Relaxed structures from a DFT study of Ba on Al's site in Al2SbAs (P-4m2)

They can include metastable forms and reference structures, such as a clean host or a free molecule. Learned potentials proposed many of the starting structures, and made any amorphous part.

A periodic cell (Al23As12BaSb12, charge +1), relaxed in r2SCAN+rVV10:
48
Lattice="-4.1789 -8.3578 -5.9181 4.1789 -8.3578 5.9181 -8.3578 4.1789 5.9181" pbc="T T T"
Ba -3.471 -6.907 -4.233
As -6.339 -6.22 -2.988
Al -2.098 -12.499 -1.585
Al -6.357 -8.237 -1.6
Al -6.404 -4.171 -1.641
Al -2.232 -4.047 -1.623
Al -1.976 -8.364 -1.355
Sb -0.041 -12.618 -0.053
Sb -4.234 -8.323 -0.015
Sb -4.292 -4.173 -0.042
Sb -8.39 -8.313 0.062
Sb -8.44 -4.104 0.072
Al -0.096 -10.58 1.541
Al -4.075 -2.085 1.522
Al -4.243 -10.432 1.579
Al -8.323 -6.217 1.622
Al -4.188 -6.236 1.569
Al -0.014 -6.221 1.616
Al -8.115 -2.017 1.677
Al 0.025 -2.14 1.855
As -2.157 -10.435 2.931
As -2.109 -6.214 2.934
As 2.078 -6.209 2.944
As -6.313 -10.454 2.988
As -10.38 -6.177 3.034
As -6.238 -6.246 2.969
As -6.048 -2.091 2.984
As -2.102 -2.049 3.02
As -9.628 -1.998 3.622
Al 1.93 -8.412 4.128
Al -6.235 -12.624 4.227
Al -6.317 -8.329 4.328
Al -2.107 -8.345 4.273
Al -6.218 -4.178 4.332
Al -2.103 -4.161 4.341
Al -6.196 0.025 4.265
Sb -8.463 3.356 5.509
Sb -8.405 0.152 5.756
Sb -4.186 -8.37 5.899
Sb -0.007 -8.351 5.862
Sb -4.162 -4.163 5.949
Sb -0.013 -4.151 5.898
Sb -8.228 -4.219 6.048
Al 0.041 -6.264 7.448
Al -4.183 -6.286 7.473
Al -4.19 -2.072 7.519
As -6.348 -6.309 8.72
As -2.043 -6.312 8.759

A periodic cell (Al47As24BaSb24, charge +1), relaxed in r2SCAN+rVV10:
96
Lattice="0 8.3578 11.8363 8.3578 -12.5367 0 8.3578 12.5367 0" pbc="T T T"
Sb 8.312 -8.416 0.01
Sb 4.168 -4.152 0.01
Sb 8.351 -4.163 0.015
Sb 12.483 0.025 0.012
Sb 4.136 4.183 0.009
Sb 4.113 0.06 0.053
Al 8.329 -6.305 1.545
Al 4.187 -2.066 1.597
Al 8.354 -2.062 1.588
Al 12.51 -2.08 1.577
Ba 0.686 1.368 1.564
Al 8.444 2.13 1.574
Al 12.548 2.113 1.623
Al 4.165 6.279 1.587
Al 8.343 6.273 1.62
Al 12.534 6.274 1.579
Al 4.381 2.157 1.678
Al 8.314 10.312 1.77
As 6.257 -6.271 2.943
As 10.421 -6.211 2.924
As 14.603 2.081 2.9
As 10.433 6.312 2.945
As 6.266 -2.079 2.958
As 10.434 -2.059 2.957
As 6.44 2.103 2.987
As 10.461 2.107 2.953
As 6.253 6.299 2.954
As 6.201 10.469 3.013
As 10.459 10.52 2.997
As 2.776 2.185 3.522
Al 14.587 4.129 4.244
Al 6.248 -4.19 4.301
Al 10.421 -4.149 4.307
Al 6.325 -0.004 4.329
Al 10.447 0.022 4.321
Al 14.56 0.09 4.321
Al 6.298 4.202 4.317
Al 10.42 4.194 4.298
Al 6.234 8.367 4.349
Al 10.421 8.383 4.336
Al 2.104 4.359 4.408
Al 2.22 -0.012 4.539
Sb 8.331 -4.169 5.902
Sb 12.504 -0.018 5.948
Sb 4.226 4.228 5.942
Sb 8.357 4.207 5.935
Sb 12.515 4.153 5.856
Sb 16.661 4.169 5.878
Sb 4.14 8.38 5.922
Sb 8.331 8.38 5.926
Sb 12.519 8.373 5.904
Sb 8.329 12.559 5.899
Sb 4.327 -0.046 6.041
Sb 8.386 0.004 5.951
Al 12.434 6.232 7.416
Al 8.321 -6.282 7.454
Al 8.351 -2.107 7.519
Al 4.198 2.122 7.522
Al 8.357 2.11 7.524
Al 12.513 2.101 7.489
Al 4.258 6.308 7.518
Al 8.343 6.296 7.528
Al 4.145 10.443 7.545
Al 8.345 10.473 7.509
Al 8.35 14.64 7.5
Al 12.568 10.395 7.581
As 14.519 6.203 8.735
As 2.116 6.208 8.773
As 10.444 14.627 8.849
As 6.295 -2.103 8.924
As 10.408 -2.097 8.919
As 6.267 2.118 8.889
As 10.453 2.106 8.872
As 6.28 6.315 8.931
As 10.423 6.275 8.873
As 6.249 10.469 8.879
As 10.432 10.455 8.877
As 6.247 14.625 8.85
Al 2.118 8.274 10.146
Al 14.433 8.274 10.102
Al 2.13 4.17 10.194
Al 10.422 4.185 10.234
Al 14.544 4.178 10.174
Al 10.412 8.362 10.224
Al 6.22 12.557 10.236
Al 10.452 12.551 10.224
Al 6.272 0.031 10.261
Al 10.365 0.039 10.264
Al 6.269 4.2 10.257
Al 6.227 8.412 10.266
Sb 8.235 20.019 11.354
Sb 8.335 16.721 11.737
Sb 12.513 4.187 11.832
Sb 8.331 8.393 11.832
Sb 12.519 12.54 11.833
Sb 8.341 12.588 11.798

A periodic cell (Al47As24BaSb24, atomic moments summing to 0.5 μB), relaxed in r2SCAN+rVV10:
96
Lattice="0 8.3578 11.8363 8.3578 -12.5367 0 8.3578 12.5367 0" pbc="T T T"
Sb 8.349 -8.515 0.035
Sb 4.174 -4.176 0.013
Sb 8.363 -4.227 0.039
Sb 12.535 -4.192 0.005
Sb 4.142 0.036 0.043
Sb 8.345 -0.028 0.026
Sb 12.492 0.011 0.013
Sb 4.167 4.165 0.005
Al 8.352 -6.381 1.559
Al 4.192 -2.085 1.599
Al 8.365 -2.123 1.61
Al 12.529 -2.096 1.584
Al 8.429 2.065 1.594
Al 12.475 2.103 1.619
Al 8.355 6.199 1.608
Al 4.184 6.252 1.597
Al 12.536 6.254 1.591
Al 8.339 10.296 1.647
Al 4.364 2.124 1.657
Ba 0.449 1.345 1.882
As 6.265 -6.286 2.95
As 10.443 -6.265 2.946
As 6.27 -2.097 2.974
As 10.454 -2.092 2.974
As 6.422 2.081 2.982
As 10.431 2.077 2.982
As 14.429 2.113 3.008
As 6.269 6.262 2.968
As 10.443 6.268 2.96
As 6.248 10.477 2.979
As 10.455 10.498 2.977
As 2.837 2.134 3.519
Al 6.26 -4.206 4.313
Al 10.441 -4.191 4.318
Al 6.318 -0.01 4.336
Al 10.456 -0.009 4.34
Al 14.536 0.063 4.345
Al 6.287 4.169 4.334
Al 10.429 4.169 4.321
Al 14.562 4.163 4.314
Al 6.26 8.36 4.323
Al 10.43 8.364 4.319
Al 2.155 4.285 4.423
Al 2.267 -0.046 4.526
Sb 8.348 -4.191 5.914
Sb 8.359 4.185 5.944
Sb 12.498 4.156 5.915
Sb 16.689 4.164 5.884
Sb 4.173 8.347 5.92
Sb 12.523 8.344 5.91
Sb 8.347 8.358 5.92
Sb 8.354 12.558 5.876
Sb 8.384 -0.013 5.957
Sb 12.508 -0.03 5.98
Sb 4.246 4.223 5.991
Sb 4.33 -0.068 6.066
Al 8.347 -6.293 7.485
Al 8.362 -2.121 7.526
Al 4.208 2.104 7.54
Al 8.366 2.092 7.536
Al 12.531 2.089 7.524
Al 12.449 6.229 7.467
Al 8.354 6.277 7.532
Al 4.17 10.416 7.538
Al 8.357 10.463 7.491
Al 8.367 14.629 7.498
Al 4.277 6.29 7.551
Al 12.572 10.372 7.584
As 2.132 6.227 8.812
As 14.545 6.201 8.774
As 6.292 -2.111 8.917
As 10.443 -2.089 8.895
As 6.281 2.092 8.911
As 10.457 2.09 8.893
As 10.422 6.266 8.899
As 6.273 10.449 8.879
As 10.435 10.439 8.877
As 6.275 14.614 8.866
As 10.45 14.621 8.866
As 6.309 6.3 8.951
Al 14.461 8.289 10.12
Al 2.109 4.17 10.223
Al 14.599 4.165 10.215
Al 2.146 8.322 10.155
Al 10.41 8.352 10.243
Al 6.255 12.536 10.242
Al 10.451 12.536 10.229
Al 6.302 0 10.28
Al 10.393 0.013 10.273
Al 6.285 4.178 10.272
Al 10.434 4.17 10.255
Al 6.259 8.391 10.28
Sb 8.281 20.221 11.357
Sb 8.359 12.498 11.821
Sb 12.528 12.527 11.83
Sb 8.356 16.623 11.813

A periodic cell (Al47As24BaSb24, atomic moments summing to 0.5 μB), relaxed in r2SCAN+rVV10 with forces of up to 0.22 eV/Å left:
96
Lattice="0 8.3578 11.8363 8.3578 -12.5367 0 8.3578 12.5367 0" pbc="T T T"
Sb 8.354 -4.061 0.018
Sb 4.167 0.013 0.019
Sb 12.533 0.004 0.009
Sb 4.167 4.154 0.02
Sb 12.533 4.155 0.016
Sb 8.349 8.264 0.014
Ba 8.447 -10.479 0.752
Al 4.177 -2.094 1.595
Al 12.536 -2.094 1.59
Al 8.358 -2.006 1.63
Al 8.374 2.075 1.587
Al 8.355 6.194 1.61
Al 4.176 6.267 1.587
Al 12.537 6.265 1.583
Al 8.353 -6.108 1.692
Al 4.229 2.081 1.67
Al 12.518 2.075 1.652
Al 8.349 10.302 1.717
As 6.249 -6.272 2.979
As 10.457 -6.261 2.975
As 6.258 -2.083 2.974
As 10.454 -2.079 2.973
As 2.216 2.072 3.018
As 6.33 2.068 2.96
As 10.417 2.069 2.954
As 14.559 2.061 2.961
As 6.261 6.26 2.96
As 10.448 6.259 2.956
As 6.24 10.444 2.996
As 10.463 10.448 2.988
Al 6.253 -4.177 4.332
Al 10.447 -4.173 4.332
Al 2.122 0.021 4.341
Al 6.266 -0.003 4.344
Al 10.452 0.001 4.341
Al 14.603 0.03 4.325
Al 2.107 4.148 4.297
Al 14.62 4.126 4.277
Al 6.284 4.158 4.3
Al 10.431 4.158 4.295
Al 6.253 8.347 4.335
Al 10.445 8.35 4.328
Sb 12.532 4.185 5.846
Sb 8.356 -8.382 5.874
Sb 8.35 -4.181 5.923
Sb 8.359 -0.008 5.938
Sb 12.532 -0.023 5.943
Sb 4.192 4.187 5.868
Sb 8.359 4.189 5.91
Sb 4.169 8.365 5.935
Sb 8.351 8.358 5.92
Sb 12.527 8.364 5.93
Sb 8.356 12.538 5.902
Sb 4.19 -0.026 5.954
Al 12.594 2.124 7.445
Al 8.353 -6.304 7.473
Al 8.357 -2.099 7.524
Al 4.123 2.12 7.455
Al 8.355 2.103 7.5
Al 4.245 6.238 7.464
Al 12.479 6.23 7.451
Al 8.358 6.271 7.512
Al 4.167 10.441 7.545
Al 12.547 10.435 7.546
Al 8.357 10.458 7.5
Al 8.358 14.622 7.497
As 6.2 2.155 8.789
As 10.512 2.164 8.777
As 2.145 6.195 8.772
As 14.56 6.188 8.773
As 6.291 -2.105 8.923
As 10.416 -2.099 8.932
As 6.28 6.277 8.881
As 10.438 6.273 8.869
As 6.266 10.444 8.88
As 10.442 10.443 8.879
As 6.276 14.617 8.87
As 10.434 14.62 8.872
Al 6.181 0.079 10.15
Al 10.524 0.098 10.144
Al 14.536 8.252 10.144
Al 2.082 4.165 10.232
Al 6.263 4.189 10.24
Al 10.442 4.192 10.235
Al 14.616 4.161 10.231
Al 2.162 8.248 10.151
Al 6.252 8.361 10.24
Al 10.454 8.354 10.232
Al 6.25 12.532 10.237
Al 10.454 12.533 10.235
Sb 8.349 0.799 11.389
Sb 8.342 20.08 11.392
Sb 4.169 4.179 11.835
Sb 12.529 4.177 11.834
Sb 8.355 8.378 11.815
Sb 8.353 12.504 11.82

A periodic cell (Al23As12BaSb12, atomic moments summing to 0.5 μB), relaxed in r2SCAN+rVV10 with forces of up to 0.24 eV/Å left:
48
Lattice="-4.1789 -8.3578 -5.9181 4.1789 -8.3578 5.9181 -8.3578 4.1789 5.9181" pbc="T T T"
As -6.436 -6.241 -2.8
Al -2.127 -12.433 -1.702
Al -2.087 -4.26 -1.681
Al -2.073 -8.275 -1.638
Al -6.29 -4.164 -1.553
Al -6.297 -8.306 -1.531
Sb -4.116 -12.535 0.023
Sb -4.148 -8.334 -0.006
Sb -8.361 -4.122 0.043
Sb -4.132 -4.149 -0.047
Sb -8.377 -8.367 0.053
Ba -0.293 -14.875 0.777
Al -4.098 -6.218 1.54
Al -4.166 -10.417 1.592
Al -0.089 -10.379 1.606
Al 0.032 -6.275 1.633
Al -8.337 -6.243 1.583
Al -4.135 -2.098 1.587
Al -8.337 -2.066 1.667
Al -0.04 -2.147 1.677
As -10.468 -6.181 2.894
As -6.179 -6.208 2.872
As -10.433 -2.097 2.881
As -6.265 -10.448 2.964
As -2.113 -10.429 2.997
As -2.05 -6.238 2.979
As -6.205 -2.091 2.951
As -2.099 -2.052 3.018
Al 2.037 -8.512 4.142
Al -6.118 -12.617 4.193
Al -6.148 -8.285 4.219
Al -2.03 -8.325 4.333
Al -6.236 -4.173 4.31
Al -6.242 -0.014 4.31
Al -2.043 -4.163 4.352
Sb -8.305 3.235 5.321
Sb -8.315 -7.768 5.524
Sb -4.13 -8.387 5.904
Sb 0.103 -8.365 5.905
Sb -4.154 -4.167 5.923
Sb -8.346 -4.118 5.909
Sb -8.364 -0.055 5.905
Al -4.193 -6.289 7.455
Al 0.034 -6.292 7.524
Al -4.177 -2.097 7.53
As -6.336 -6.386 8.73
As -2.062 -6.35 8.754
As -6.229 -2.102 8.93

A periodic cell (Al47As24BaSb24, atomic moments summing to 0.5 μB), relaxed in r2SCAN+rVV10 with forces of up to 0.12 eV/Å left:
96
Lattice="0 8.3578 11.8363 8.3578 -12.5367 0 8.3578 12.5367 0" pbc="T T T"
Sb 8.335 -4.216 0.001
Sb 12.569 0.053 0.008
Al 8.349 -6.368 1.522
Al 4.18 -2.076 1.554
Al 8.347 -2.11 1.57
Al 12.523 -2.067 1.564
Al 4.231 2.127 1.597
Al 8.291 2.07 1.559
Al 12.366 2.143 1.627
Al 8.347 6.195 1.576
Al 4.169 6.276 1.561
Al 12.523 6.275 1.569
Al 8.367 10.288 1.607
Ba 16.277 1.307 1.708
As 10.433 -6.272 2.916
As 6.261 -6.24 2.918
As 6.256 -2.072 2.938
As 10.436 -2.085 2.936
As 6.283 2.098 2.949
As 10.302 2.082 2.944
As 6.259 6.29 2.93
As 10.43 6.273 2.933
As 6.258 10.519 2.94
As 10.453 10.496 2.941
As 2.256 2.13 2.971
As 13.981 2.165 3.407
Al 6.256 -4.167 4.287
Al 10.441 -4.192 4.278
Al 6.256 0.012 4.305
Al 10.394 -0.002 4.302
Al 2.165 0.083 4.312
Al 2.126 4.177 4.28
Al 6.277 4.189 4.289
Al 10.411 4.175 4.291
Al 6.275 8.388 4.287
Al 10.437 8.378 4.284
Al 14.552 4.306 4.392
Al 14.477 0.001 4.466
Sb 8.366 -8.355 5.859
Sb 8.351 -4.171 5.88
Sb 4.198 -0.016 5.938
Sb 8.326 0.011 5.923
Sb 4.198 4.166 5.873
Sb 8.346 4.204 5.91
Sb 12.452 4.225 5.939
Sb 4.18 8.363 5.871
Sb 8.357 8.38 5.889
Sb 12.52 8.369 5.884
Sb 8.362 12.579 5.854
Sb 12.401 -0.046 6.005
Al 8.365 -6.274 7.45
Al 4.266 6.247 7.419
Al 8.349 -2.098 7.491
Al 4.182 2.1 7.487
Al 8.347 2.113 7.506
Al 12.508 2.115 7.496
Al 8.352 6.296 7.498
Al 12.421 6.291 7.492
Al 4.147 10.398 7.535
Al 12.541 10.434 7.504
Al 8.356 10.481 7.464
Al 8.35 14.65 7.473
As 2.169 6.233 8.733
As 14.556 6.221 8.75
As 6.27 10.454 8.842
As 10.438 10.469 8.847
As 6.255 14.624 8.829
As 10.44 14.629 8.837
As 6.266 -2.077 8.859
As 10.422 -2.079 8.873
As 6.25 2.101 8.86
As 10.436 2.116 8.868
As 6.28 6.285 8.864
As 10.398 6.317 8.911
Al 2.247 8.325 10.085
Al 14.549 8.316 10.093
Al 6.311 0.022 10.242
Al 10.407 0.028 10.242
Al 2.103 4.188 10.173
Al 6.264 4.186 10.218
Al 10.418 4.198 10.234
Al 14.587 4.175 10.179
Al 6.285 8.37 10.212
Al 10.451 8.408 10.243
Al 6.249 12.545 10.201
Al 10.455 12.553 10.213
Sb 8.42 20.104 11.23
Sb 8.362 -0.136 11.829
Sb 4.161 4.19 11.807
Sb 12.527 4.201 11.813
Sb 8.358 8.344 11.823
Sb 4.205 8.391 11.826
Sb 4.175 12.55 11.803
Sb 8.345 12.501 11.784
Sb 12.538 12.547 11.814
Sb 8.342 16.612 11.771

A periodic cell (Al23As12BaSb12, charge +1), relaxed in HSE06 with forces of up to 0.11 eV/Å left:
48
Lattice="-4.1789 -8.3578 -5.9181 4.1789 -8.3578 5.9181 -8.3578 4.1789 5.9181" pbc="T T T"
As -2.099 -10.368 -2.965
As -6.229 -6.277 -2.997
Al -2.171 -12.391 -1.585
Al -6.284 -8.277 -1.584
Al -2.12 -8.279 -1.584
Al -6.297 -4.267 -1.596
Al -2.106 -4.288 -1.631
Sb -8.351 -8.363 0.045
Sb -4.199 -8.358 0.033
Sb 0.006 -8.284 0.011
Sb -4.173 -4.176 -0.036
Sb -8.355 -4.142 0.043
Sb -4.182 -12.536 0.098
Ba 0.044 -14.623 0.491
Al -8.358 -6.252 1.583
Al -4.112 -6.234 1.557
Al -4.16 -2.121 1.593
Al -4.234 -10.419 1.663
Al -8.347 -2.102 1.706
Al -0.086 -10.29 1.845
Al 0.036 -6.256 1.759
Al -0.065 -2.239 1.846
As 2.066 -10.542 2.94
As -6.207 -6.192 2.882
As -10.453 -2.119 2.916
As -2.089 -6.256 3.031
As -6.216 -2.093 2.972
As -6.346 -10.445 3.079
As -2.185 -10.442 3.076
As 2.163 -6.255 3.133
As -2.158 -2.096 3.075
Al -6.167 -12.679 4.266
Al 2.037 -8.503 4.291
Al -6.18 -8.216 4.267
Al -6.235 -4.164 4.327
Al -6.227 -0.018 4.33
Al -2.1 -8.341 4.395
Al -2.094 -4.187 4.414
Sb -8.348 -7.428 5.581
Sb -8.334 3.249 5.576
Sb -8.357 -0.064 5.911
Sb -4.196 -8.388 5.979
Sb 0.026 -8.367 5.952
Sb -4.196 -4.163 5.982
Al -4.205 -6.275 7.511
Al 0.059 -6.304 7.572
Al -4.196 -2.073 7.561
As -2.075 -6.35 8.8

A periodic cell (Al23As12BaSb12, net moment 1 μB), relaxed in HSE06 with forces of up to 0.12 eV/Å left:
48
Lattice="-4.1789 -8.3578 -5.9181 4.1789 -8.3578 5.9181 -8.3578 4.1789 5.9181" pbc="T T T"
Ba -3.803 -6.886 -4.035
As -6.554 -6.196 -2.865
Al -2.088 -12.494 -1.623
Al -6.374 -8.264 -1.563
Al -6.395 -4.135 -1.582
Al -2.042 -4.089 -1.498
Al -1.913 -8.353 -1.404
Sb -4.186 -8.301 -0.054
Sb -4.222 -4.164 -0.051
Sb -8.394 -8.342 0.076
Sb -8.432 -4.096 0.08
Al -4.197 -10.418 1.527
Al -4.076 -2.082 1.545
Al -0.049 -10.642 1.553
Al -0.005 -6.294 1.594
Al -8.327 -6.223 1.611
Al -4.17 -6.231 1.559
Al 0.067 -2.119 1.698
Al -8.164 -2.017 1.66
As 2.022 -10.528 2.879
As -6.262 -10.414 2.924
As -2.131 -10.442 2.921
As -6.228 -6.238 2.948
As -2.095 -6.236 2.939
As -10.387 -6.159 3.005
As -6.078 -2.075 2.969
As -2.049 -2.01 2.974
As -9.711 -2.027 3.492
Al 1.931 -8.392 4.134
Al -6.182 -12.543 4.195
Al -6.294 -8.324 4.307
Al -2.107 -8.35 4.277
Al -6.23 -4.165 4.322
Al -2.072 -4.141 4.299
Al -6.239 0.015 4.313
Sb -8.414 3.547 5.403
Sb -8.386 -8.48 5.829
Sb -4.181 -8.362 5.893
Sb -0.013 -8.355 5.872
Sb -4.146 -4.171 5.913
Sb 0.003 -4.164 5.883
Sb -8.302 0.033 5.981
Sb -8.221 -4.284 6.055
Al -4.225 -6.277 7.476
Al -0.071 -6.266 7.458
Al -4.193 -2.101 7.517
As -2.126 -6.303 8.801
As -6.281 -2.053 8.855

A periodic cell (Al23As12BaSb12, charge -1), relaxed in HSE06 with forces of up to 0.11 eV/Å left:
48
Lattice="-4.1789 -8.3578 -5.9181 4.1789 -8.3578 5.9181 -8.3578 4.1789 5.9181" pbc="T T T"
Ba -3.824 -6.297 -3.583
As -6.75 -6.255 -2.886
Al -2.097 -12.526 -1.641
Al -6.43 -8.336 -1.642
Al -6.474 -4.174 -1.639
Al -1.907 -8.429 -1.452
Al -1.935 -4.096 -1.455
Sb -4.235 -4.198 -0.15
Sb -4.221 -8.321 -0.135
Sb -8.477 -4.126 0.036
Al -4.257 -10.436 1.474
Al -4.195 -6.251 1.494
Al -4.08 -2.1 1.472
Al -0.037 -10.601 1.567
Al 0.005 -6.271 1.59
Al -8.348 -6.243 1.585
Al -8.198 -2.054 1.603
Al 0.088 -1.935 1.572
As -2.182 -10.468 2.867
As -6.294 -10.449 2.908
As -6.239 -6.254 2.907
As -2.128 -6.26 2.888
As -6.084 -2.096 2.893
As -2.046 -2.052 2.88
As 2.017 -10.514 2.951
As 2.062 -6.287 2.962
As -10.404 -6.215 2.975
As -9.422 -2.075 3.673
Al -2.165 -8.377 4.229
Al -2.118 -4.15 4.232
Al -6.35 -12.562 4.262
Al 2.051 -8.4 4.27
Al -6.331 -8.344 4.267
Al -6.262 -4.166 4.279
Al -6.282 -0.021 4.287
Sb -8.398 -8.425 5.82
Sb -0.069 -8.367 5.816
Sb -0.045 -4.189 5.833
Sb -4.229 -8.366 5.868
Sb -4.179 -4.183 5.88
Sb -4.233 -0.017 5.964
Sb -8.226 -4.266 6.06
Sb -8.248 0.082 6.063
Al -0.234 -6.286 7.419
Al -4.296 -6.282 7.469
Al -4.229 -2.118 7.511
As -2.24 -6.301 8.823
Sb -4.239 -4.124 11.723

A periodic cell (Al23As12BaSb12, net moment 1 μB), relaxed in HSE06 with forces of up to 0.13 eV/Å left:
48
Lattice="-4.1789 -8.3578 -5.9181 4.1789 -8.3578 5.9181 -8.3578 4.1789 5.9181" pbc="T T T"
Ba -3.843 -6.201 -3.468
As -6.781 -6.264 -2.878
Al -2.161 -12.552 -1.689
Al -6.439 -8.338 -1.634
Al -6.489 -4.187 -1.624
Al -1.917 -8.428 -1.445
Al -1.928 -4.093 -1.415
Sb -4.225 -8.32 -0.139
Sb -4.245 -4.203 -0.143
Sb -8.471 -4.125 0.063
Al -4.235 -10.443 1.447
Al -4.196 -6.257 1.493
Al -4.086 -2.103 1.473
Al -0.035 -10.631 1.64
Al -8.344 -6.255 1.58
Al -0.007 -6.278 1.566
Al -8.194 -2.056 1.632
Al 0.082 -1.884 1.633
As -6.275 -10.46 2.87
As -2.19 -10.484 2.881
As -6.241 -6.26 2.906
As -2.125 -6.272 2.875
As 2.055 -6.302 2.921
As -6.08 -2.101 2.906
As -2.059 -2.048 2.889
As 2.044 -10.527 2.971
As -10.389 -6.209 2.984
As -9.412 -2.075 3.708
Al -6.297 -12.541 4.246
Al -6.256 -8.373 4.223
Al -2.155 -8.378 4.23
Al -2.116 -4.164 4.221
Al 2.007 -8.383 4.259
Al -6.245 -4.178 4.278
Al -6.274 -0.018 4.288
Sb -8.397 -8.405 5.717
Sb -0.077 -8.366 5.832
Sb -0.058 -4.203 5.829
Sb -4.212 -8.382 5.88
Sb -4.169 -4.191 5.875
Sb -8.227 -4.325 6.037
Sb -4.237 -0.019 5.965
Sb -8.235 0.137 6.068
Al -0.256 -6.285 7.424
Al -4.289 -6.285 7.459
Al -4.221 -2.125 7.491
As -2.256 -6.292 8.841
Sb -4.235 -4.063 11.685

A periodic cell (Al23As12BaSb12, charge +1), relaxed in DD-RSH-CAM with forces of up to 0.11 eV/Å left:
48
Lattice="-4.1789 -8.3578 -5.9181 4.1789 -8.3578 5.9181 -8.3578 4.1789 5.9181" pbc="T T T"
As -2.097 -10.369 -2.962
As -6.22 -6.277 -3.004
Al -2.169 -12.394 -1.583
Al -6.283 -8.275 -1.587
Al -2.12 -8.279 -1.585
Al -6.297 -4.269 -1.599
Al -2.106 -4.289 -1.633
Sb -8.35 -8.363 0.043
Sb -4.199 -8.358 0.033
Sb 0.006 -8.283 0.013
Sb -4.173 -4.175 -0.037
Sb -8.353 -4.14 0.044
Sb -4.181 -12.537 0.1
Ba 0.044 -14.622 0.473
Al -8.358 -6.252 1.584
Al -4.112 -6.234 1.558
Al -4.16 -2.121 1.593
Al -4.236 -10.42 1.665
Al -8.349 -2.102 1.709
Al 0.037 -6.256 1.76
Al -0.087 -10.287 1.85
Al -0.065 -2.242 1.851
As 2.067 -10.541 2.942
As -6.207 -6.194 2.882
As -10.461 -2.12 2.911
As -2.089 -6.255 3.031
As -6.217 -2.093 2.973
As -6.348 -10.445 3.078
As -2.188 -10.443 3.078
As 2.164 -6.255 3.133
As -2.16 -2.096 3.077
Al -6.167 -12.675 4.267
Al 2.039 -8.501 4.292
Al -6.181 -8.219 4.268
Al -6.237 -4.165 4.327
Al -6.229 -0.017 4.33
Al -2.101 -8.34 4.395
Al -2.093 -4.187 4.414
Sb -8.347 -7.419 5.58
Sb -8.331 3.241 5.575
Sb -8.359 -0.066 5.912
Sb -4.196 -8.389 5.981
Sb 0.027 -8.366 5.953
Sb -4.197 -4.163 5.982
Al -4.205 -6.275 7.512
Al 0.061 -6.304 7.574
Al -4.197 -2.073 7.561
As -2.076 -6.348 8.801

A periodic cell (Al23As12BaSb12, net moment 1 μB), relaxed in DD-RSH-CAM:
48
Lattice="-4.1789 -8.3578 -5.9181 4.1789 -8.3578 5.9181 -8.3578 4.1789 5.9181" pbc="T T T"
Ba -3.796 -6.899 -4.038
As -6.551 -6.194 -2.87
Al -2.088 -12.493 -1.624
Al -6.375 -8.262 -1.566
Al -6.397 -4.134 -1.583
Al -2.044 -4.084 -1.498
Al -1.914 -8.354 -1.404
Sb -4.188 -8.299 -0.056
Sb -4.225 -4.165 -0.053
Sb -8.394 -8.343 0.076
Sb -8.433 -4.095 0.081
Al -4.197 -10.417 1.526
Al -4.074 -2.083 1.545
Al -0.051 -10.647 1.554
Al -0.006 -6.294 1.594
Al -8.326 -6.224 1.611
Al -4.169 -6.231 1.56
Al 0.068 -2.113 1.7
Al -8.163 -2.016 1.66
As 2.019 -10.526 2.877
As -6.261 -10.412 2.923
As -2.132 -10.442 2.921
As -6.227 -6.239 2.949
As -2.095 -6.235 2.939
As -10.384 -6.159 3.005
As -6.077 -2.075 2.969
As -2.049 -2.008 2.974
As -9.705 -2.025 3.499
Al 1.93 -8.391 4.133
Al -6.184 -12.54 4.196
Al -6.294 -8.324 4.307
Al -2.106 -8.349 4.276
Al -6.23 -4.165 4.32
Al -2.072 -4.14 4.298
Al -6.238 0.016 4.311
Sb -8.415 3.544 5.401
Sb -8.386 -8.49 5.833
Sb -4.181 -8.362 5.893
Sb -0.013 -8.356 5.872
Sb -4.146 -4.171 5.913
Sb 0.004 -4.165 5.883
Sb -8.301 0.035 5.981
Sb -8.22 -4.287 6.056
Al -4.226 -6.277 7.478
Al -0.072 -6.266 7.457
Al -4.194 -2.102 7.519
As -2.126 -6.301 8.802
As -6.283 -2.052 8.854

A periodic cell (Al23As12BaSb12, charge -1), relaxed in DD-RSH-CAM with forces of up to 0.13 eV/Å left:
48
Lattice="-4.1789 -8.3578 -5.9181 4.1789 -8.3578 5.9181 -8.3578 4.1789 5.9181" pbc="T T T"
Ba -3.818 -6.298 -3.576
As -6.752 -6.254 -2.89
Al -2.096 -12.527 -1.642
Al -6.43 -8.336 -1.645
Al -6.475 -4.173 -1.641
Al -1.907 -8.429 -1.453
Al -1.936 -4.095 -1.456
Sb -4.237 -4.199 -0.153
Sb -4.222 -8.319 -0.137
Sb -8.478 -4.125 0.037
Al -4.258 -10.434 1.474
Al -4.194 -6.25 1.493
Al -4.078 -2.102 1.471
Al -0.039 -10.606 1.568
Al 0.004 -6.27 1.59
Al -8.346 -6.243 1.585
Al -8.198 -2.053 1.605
Al 0.09 -1.929 1.573
As -2.183 -10.467 2.866
As -6.294 -10.449 2.908
As -6.238 -6.254 2.908
As -2.128 -6.26 2.888
As -6.082 -2.097 2.891
As -2.044 -2.052 2.879
As 2.015 -10.514 2.951
As 2.061 -6.288 2.962
As -10.403 -6.216 2.975
As -9.411 -2.075 3.682
Al -2.166 -8.377 4.228
Al -2.117 -4.15 4.231
Al -6.35 -12.562 4.261
Al 2.051 -8.4 4.269
Al -6.332 -8.345 4.267
Al -6.262 -4.166 4.277
Al -6.282 -0.022 4.285
Sb -8.399 -8.437 5.824
Sb -0.069 -8.368 5.816
Sb -0.044 -4.188 5.833
Sb -4.23 -8.366 5.868
Sb -4.179 -4.183 5.879
Sb -4.233 -0.018 5.964
Sb -8.225 -4.268 6.061
Sb -8.247 0.085 6.064
Al -0.238 -6.286 7.417
Al -4.299 -6.282 7.469
Al -4.229 -2.119 7.512
As -2.242 -6.3 8.824
Sb -4.24 -4.112 11.727
